DFT results

Task: estimate the r2SCAN+rVV10 result for the N interstitial in 2H-MoS2.
Answer: d_min(N–S), q = 0 1.66 Å and d_min(N–S), q = -1 1.67 Å